Simulation summary

At the r2SCAN+rVV10 level, the etch reaction NiCl2(s) + 2 CF3COOH(g) → Ni(CF3COO)2(g) + 2 HCl(g) of bulk NiCl2 in R-3m (remark: another spin state is close in energy) shows an energy of the overall reaction per atom removed of 2.96 eV. According to ωB97M-V//r2SCAN+rVV10, the etch reaction ZnO(s) + 2 H(Me2amd)(g) → Zn(Me2amd)2(g) + H2O(g) (Me2amd = N,N'-dimethylacetamidinate) of crystalline ZnO in P63mc (remark: only r2SCAN+rVV10 has a lab check's verdict) has an energy of the overall reaction per atom removed of 1.36 eV. According to r2SCAN+rVV10, the reaction Hf* + 4 F* + HBr(g) → Hf vacancy + HfF3Br(g) + HF(g) at a top Hf atom (originally bonded to 6 F) on amorphous HfF$_{4}$ (simulation cell with a 1.39 nm² cross-section parallel to the surface) (remark: this method missed its lab check on which materials etch; one site of one small amorphous model) has an energy of the overall reaction per atom removed of 3.17 eV. According to RPBE//r2SCAN+rVV10, the reaction Al* + 3 F* + 2 NMe3(g) → Al vacancy + AlF3(NMe3)2(g) at a top Al atom (originally bonded to 5 F) on five-coordinate site of α-AlF$_{3}$(01$\bar{1}$2) (simulation cell with a 1.92 nm² cross-section parallel to the surface) (remark: not checked against measurements) has an energy of the overall reaction per atom removed of 1.35 eV. According to r2SCAN+rVV10, the reaction Hf* + 4 F* + TMEDA(g) → Hf vacancy + HfF4(TMEDA)(g) (TMEDA = tetramethylethylenediamine) at a top Hf atom (originally bonded to already come out onto the surface, 6.3 Å from its site, and has 6 F) on fluorinated ($\bar{1}$11) facet of m-HfO$_{2}$ carrying 18.3 F per square nanometre (1.31 nm² cell of a rebuilt version of the surface) (remark: not checked against measurements; the surface has many rebuilt forms, and lower ones may exist; the surface is metastable, as it has a lower form) has an energy of the overall reaction per atom removed of 0.69 eV. At the ωB97M-V//r2SCAN+rVV10 level, the reaction Sc* + 3 F* + 3 SiI4(g) → Sc vacancy + ScI3(g) + 3 SiFI3(g) at a top Sc atom (originally bonded to 5 F) on ScF3(100) at its fivefold site (1.62 nm² cell) (remark: r2SCAN+rVV10 missed its lab check on which materials etch; the vacancy's form may be peculiar to r2SCAN+rVV10) shows an energy of the overall reaction per atom removed of 4.46 eV. At the r2SCAN+rVV10 level, the reaction Mg* + 2 Cl* + 2 CO(g) → Mg vacancy + MgCl2(CO)2(g) at a top Mg atom (originally bonded to 5 Cl) on (10$\bar{1}$4) surface of MgCl$_{2}$ (simulation cell with a 1.56 nm² cross-section parallel to the surface) (remark: not checked against measurements) shows an energy of the overall reaction per atom removed of 2.44 eV. According to rev-vdW-DF2//r2SCAN+rVV10, the etch reaction HfF4(s) + 2 Hhfac(g) → HfF2(hfac)2(g) + 2 HF(g) of bulk HfF4 in C2/c (remark: only r2SCAN+rVV10 has a lab check's verdict) has an energy of the overall reaction per atom removed of 1.68 eV. According to HSE06-D3(BJ)//r2SCAN+rVV10, the reaction Al* + 3 F* + 2 SiH4(g) → Al vacancy + AlH2F(g) + 2 SiH3F(g) at a top Al atom (originally bonded to 3 O and 3 F) on fluorinated α-Al$_{2}$O$_{3}$(0001) with 15.3 F/nm² (simulation cell with a 1.37 nm² cross-section parallel to the surface) (remark: r2SCAN+rVV10 missed its lab check on which materials etch) has an energy of the overall reaction per atom removed of 5.72 eV. At the ωB97M-V//r2SCAN+rVV10 level, the reaction Ga* + 3 F* + 3 HCOOH(g) → Ga vacancy + Ga(HCOO)3(g) + 3 HF(g) at a top Ga atom (originally bonded to 5 F) on GaF$_{3}$(01$\bar{1}$2) at its fivefold site (simulation cell with a 2.01 nm² cross-section parallel to the surface) (remark: r2SCAN+rVV10 missed its lab check on which materials etch) shows an energy of the overall reaction per atom removed of 3.90 eV. At the rev-vdW-DF2//r2SCAN+rVV10 level, the reaction Hf* + 4 F* + 2 CH3OH(g) → Hf vacancy + HfF2(OCH3)2(g) + 2 HF(g) at a top Hf atom (originally bonded to already come out onto the surface, 6.3 Å from its site, and has 6 F) on fluorinated ($\bar{1}$11) facet of m-HfO$_{2}$ carrying 18.3 F per square nanometre (1.31 nm² cell of a rebuilt version of the surface) (remark: r2SCAN+rVV10 missed its lab check on which materials etch; the surface has many rebuilt forms, and lower ones may exist; the surface is metastable, as it has a lower form) shows an energy of the overall reaction per atom removed of 3.00 eV. According to rev-vdW-DF2//r2SCAN+rVV10, the etch reaction SnF4(s) + Hacac(g) → SnF3(acac)(g) + HF(g) of crystalline SnF$_{4}$ in I4/mmm (remark: only r2SCAN+rVV10 has a lab check's verdict) has an energy of the overall reaction per atom removed of 1.10 eV. At the ωB97M-V//r2SCAN+rVV10 level, the reaction Y* + 3 F* + 2 Ga(NMe2)3(g) → Y vacancy + YF(NMe2)2(g) + 2 GaF(NMe2)2(g) at a top Y atom (originally bonded to 8 F) on (010) surface of YF$_{3}$ (simulation cell with a 1.66 nm² cross-section parallel to the surface) (remark: r2SCAN+rVV10 missed its lab check on which materials etch) shows an energy of the overall reaction per atom removed of 8.16 eV. At the HSE06-D3(BJ)//r2SCAN+rVV10 level, the reaction Zr* + 4 F* + 4 SiCl4(g) → Zr vacancy + ZrCl4(g) + 4 SiFCl3(g) at a top Zr atom (originally bonded to 6 F) on ($\bar{1}$11)-oriented β-ZrF$_{4}$ surface (simulation cell with a 1.80 nm² cross-section parallel to the surface) (remark: r2SCAN+rVV10 missed its lab check on which materials etch) shows an energy of the overall reaction per atom removed of 1.24 eV. According to RPBE//r2SCAN+rVV10, the reaction In* + 3 F* + TMEDA(g) → In vacancy + InF3(TMEDA)(g) (TMEDA = tetramethylethylenediamine) at a top In atom (originally bonded to 6 F) on (01$\bar{1}$2) surface of InF$_{3}$ (simulation cell with a 1.17 nm² cross-section parallel to the surface) (remark: not checked against measurements) has an energy of the overall reaction per atom removed of 1.84 eV. According to r2SCAN+rVV10, the reaction Ga* + 3 F* + CH3OH(g) → Ga vacancy + GaF2(OCH3)(g) + HF(g) at a top Ga atom (originally bonded to 3 F and 2 O) on (010) surface of fluorinated β-Ga$_{2}$O$_{3}$, 11.6 F atoms/nm² (simulation cell with a 1.37 nm² cross-section parallel to the surface) (remark: this method missed its lab check on which materials etch; the surface is metastable, as it has a lower form) has an energy of the overall reaction per atom removed of 5.18 eV. At the r2SCAN+rVV10 level, the reaction Mg* + 2 F* + 2 NH3(g) → Mg vacancy + MgF2(NH3)2(g) at a top Mg atom (originally bonded to 5 F) on (110) surface of MgF$_{2}$ (simulation cell with a 1.58 nm² cross-section parallel to the surface) (remark: not checked against measurements) shows an energy of the overall reaction per atom removed of 3.90 eV. At the r2SCAN+rVV10 level, the reaction La* + 3 F* + 2 Si(CH3)3(OCH3)(g) → La vacancy + LaF(OCH3)2(g) + 2 SiF(CH3)3(g) at a top La atom (originally bonded to 9 F) on (0001) surface of LaF$_{3}$ (simulation cell with a 1.33 nm² cross-section parallel to the surface) (remark: this method missed its lab check on which materials etch) shows an energy of the overall reaction per atom removed of 6.51 eV. At the r2SCAN+rVV10 level, the reaction Cu* + 2 Cl* + THF(g) → Cu vacancy + CuCl2(THF)(g) at a top Cu atom (originally bonded to 4 Cl) on (001) surface of CuCl$_{2}$ (simulation cell with a 1.67 nm² cross-section parallel to the surface) (remark: not checked against measurements; a lower magnetic state may exist) shows an energy of the overall reaction per atom removed of 2.55 eV. At the HSE06-D3(BJ)//r2SCAN+rVV10 level, the reaction Sr* + 2 F* + H2(g) → Sr vacancy + SrHF(g) + HF(g) at a top Sr atom (originally bonded to 7 F) on (111) surface of SrF$_{2}$ (simulation cell with a 1.29 nm² cross-section parallel to the surface) (remark: r2SCAN+rVV10 missed its lab check on which materials etch) shows an energy of the overall reaction per atom removed of 8.75 eV. According to ωB97M-V//r2SCAN+rVV10, the reaction Pb* + 2 F* + Hhfac(g) → Pb vacancy + PbF(hfac)(g) + HF(g) at a top Pb atom (originally bonded to 7 F) on β-PbF2(111) (1.35 nm² cell) (remark: r2SCAN+rVV10 missed its lab check on which materials etch; the vacancy's form may be peculiar to r2SCAN+rVV10) has an energy of the overall reaction per atom removed of 2.37 eV. At the r2SCAN+rVV10 level, the etch reaction 1/2 In2O3(s) + 3 HCl(g) + PEt3(g) → InCl3(PEt3)(g) + 1.5 H2O(g) of crystalline In$_{2}$O$_{3}$ in Ia-3 (remark: the last uptake includes an O atom's return to its site) shows an energy of the overall reaction per atom removed of -1.82 eV.